1. B20 ruthenium monosilicide, neutral Si vacancy, 32-atom cell: AM05 calculated gap between filled and empty levels 0.000 eV
2. HfNF(100) surface [Pmn21, orthorhombic], 5.0 Å film: HSEsol calculated band gap 3.2 eV
3. ThHg2, (11-20)-oriented film, about 7 Å thick, with In for the outermost Hg: rev-vdW-DF2 density of states within about 0.2 eV of the Fermi level 1.064 states/eV per atom
4. Hf4ZrTiN4 [Pm, monoclinic]: DFT-LDA density of states within about 0.4 eV of the Fermi level 0.465 states/eV per atom
5. ScBAs2 [Cm, monoclinic], Sn atom occupying a Sc lattice site (12-fold site), 1 in 9: GGA-PBE lattice constant a 15.60 Å, lattice constant b 3.422 Å, lattice constant c 8.360 Å, mean distance from the doped site to its 12 nearest neighbours 3.127 Å, change in volume per atom 2.039 %
6. FeCoPdNi [Pmmm, orthorhombic], Cu atom occupying a Co lattice site, 12.5% Cu: GGA-PBEsol lattice constant a 3.567 Å, lattice constant b 3.598 Å, lattice constant c 3.680 Å, mean distance from the doped site to its 12 nearest neighbours 2.577 Å, change in volume per atom 0.262 %
7. thorium germanate(100) surface [I41/amd, tetragonal], 10.9 Å film: HSE06+D3(BJ) calculated smallest direct gap 5.405 eV
8. Fe3Si [Fm-3m], (110) surface, 7.9 Å film: PW91 net magnetic moment 1.5 μB per atom